[r²SCAN] amorphous 2:3:1 indium-gallium-zinc oxide, Zn atom (bonded to 5 O; 3.20 Å from the defect) at interstitial H (charge -1; as a hydroxyl; nearest metals Zn at 2.3 Å, Ga at 2.5 Å, In at 2.7 Å, In at 3.0 Å and Ga at 3.1 Å) (remark: such values missed their lab check; a learned potential made the glass; it may ionize in a larger cell; metals trap two of the electrons, and in HSE06 such forms are almost never as stable as charge +1; includes a lasting rearrangement of the glass): C_Q(⁶⁷Zn) = -9.5 MHz, quadrupolar asymmetry = 0.81
[HSE06 on r2SCAN geometries] amorphous indium-zinc oxide (1:3 In:Zn), Zn atom (bonded to 4 O at 1.92 to 2.06 Å), undefected host, quenched structure no. 5 (remark: such values missed their lab check; a learned potential made the glass): C_Q(⁶⁷Zn) = 14.9 MHz
[LAK on r2SCAN geometries] amorphous gallium-zinc oxide (1:5 Ga:Zn), Zn atom (bonded to 4 O; 2.59 Å from the defect) at interstitial H (charge -1; as a hydroxyl; nearest metals Zn at 2.4 Å, Zn at 2.5 Å, Zn at 2.6 Å, Zn at 2.6 Å and Zn at 2.8 Å) (remark: such values missed their lab check; a learned potential made the glass; it may ionize in a larger cell; metals trap two of the electrons, and in HSE06 such forms are almost never as stable as charge +1; includes a lasting rearrangement of the glass): C_Q(⁶⁷Zn) = 26.6 MHz
[HSE06 on r2SCAN geometries] amorphous indium-zinc oxide (1:1 In:Zn), Zn atom (bonded to 5 O; 3.46 Å from the defect) at an O vacancy with one H 4.1 Å away (charge -1; as H on metal; the missing O was bonded to 2 In and 2 Zn; the metals nearest to the vacant site are Zn at 1.6 Å, In at 1.8 Å, In at 2.5 Å, In at 3.1 Å and Zn at 3.3 Å) (remark: such values missed their lab check; a learned potential made the glass; metals trap two of the electrons, and in HSE06 such forms are almost never as stable as charge +1): C_Q(⁶⁷Zn) = -16.0 MHz
[r²SCAN] amorphous In-Ga-Zn oxide (In:Ga:Zn = 3:1:1), Zn atom (bonded to 3 O at 1.88 to 1.93 Å), defect-free, quenched sample 6 (remark: such values missed their lab check; a learned potential made the glass): C_Q(⁶⁷Zn) = 51.0 MHz, quadrupolar asymmetry = 0.32
[HSE06 on r2SCAN geometries] amorphous In-Ga-Zn oxide (In:Ga:Zn = 5:1:6), Zn atom (bonded to 4 O; to 5 O without the defect; 2.85 Å from the defect) at an O vacancy with one H 3.3 Å away (charge -1; as H on metal; the missing O was bonded to 2 In and 2 Zn; the metals nearest to the vacant site are In at 1.6 Å, Zn at 1.8 Å, Zn at 2.0 Å, Zn at 2.3 Å and Zn at 3.6 Å) (remark: such values missed their lab check; a learned potential made the glass; it may ionize in a larger cell; metals trap two of the electrons, and in HSE06 such forms are almost never as stable as charge +1; the sign means little, as η is near 1): C_Q(⁶⁷Zn) = -14.2 MHz
[HSE06 on r2SCAN geometries] amorphous gallium-zinc oxide (1:2 Ga:Zn), Zn atom (bonded to 4 O; 3.97 Å from the defect) at an O vacancy holding one H (charge -1; as H on metal; the missing O was bonded to 1 Ga and 2 Zn; nearest metals Zn at 1.3 Å, Zn at 2.0 Å, Ga at 2.7 Å, Ga at 3.2 Å and Ga at 3.4 Å) (remark: such values missed their lab check; a learned potential made the glass; metals trap two of the electrons, and in HSE06 such forms are almost never as stable as charge +1): C_Q(⁶⁷Zn) = 22.0 MHz
[r²SCAN] amorphous 1:1:2 indium-gallium-zinc oxide, Zn atom (bonded to 4 O; to 3 O without the defect; 3.40 Å from the defect) at an O vacancy with one H 2.4 Å away (charge -1; as H on metal; the missing O was bonded to 1 In, 1 Ga and 2 Zn; the metals nearest to the vacant site are Zn at 1.5 Å, Zn at 1.6 Å, In at 2.0 Å, Ga at 3.0 Å and Ga at 3.6 Å) (remark: such values missed their lab check; a learned potential made the glass; it may ionize in a larger cell; metals trap two of the electrons, and in HSE06 such forms are almost never as stable as charge +1; includes a lasting rearrangement of the glass): C_Q(⁶⁷Zn) = -23.5 MHz, quadrupolar asymmetry = 0.56